Within LDA, a (100) slab of Mg2SnSiN4 [I-4, no. 82] (7.1 Å thin film) is found to have a work function of 5.74 eV.

A (010) slab of TiSi [Cmmm, no. 65] (16.8 Å thin film) was studied in PBE, where its work function equals 3.57 eV.

Within PBE, a film, in (11-20) orientation, of BaSi2 (≈10-Å-thick layer) is found to have a work function of 3.03 eV.

A film, in (001) orientation, of IrCoSi2 (thickness ~9 Å, Pd replacing the outermost Ir atoms) was studied in WC, where its work function equals 4.73 eV.

Within PBE, a (010) slab of Cs2ZrPAs [Immm, no. 71] (10.7 Å thin film) is found to have a work function of 2.83 eV.

Within PBE, the (111) surface of Ir2P [Fm-3m] (9.7 Å film) is found to have a work function of 4.96 eV.

A film, in (100) orientation, of NiSi (≈8-Å-thick layer) was studied in PBEsol, where its work function equals 4.90 eV.

The (100) surface of Ru2NiSi6 [Immm] (7.7 Å film) was studied in r2SCAN, where its work function equals 4.95 eV.

A (100) slab of BaAl4 [I4/mmm, no. 139] (11.3 Å thin film) was studied in r2SCAN, where its work function equals 3.47 eV.

A (110) slab of LiBeIrCu [F-43m, no. 216] (9.8 Å thin film) was studied in r2SCAN, where its work function equals 3.69 eV.

Within PBEsol, a (110) slab of LuNiZnIn [F-43m, no. 216] (4.6 Å thin film) is found to have a work function of 3.83 eV.

The (110) surface of NbRu2Al [Fm-3m] (6.5 Å film) was studied in PBEsol, where its work function equals 4.61 eV.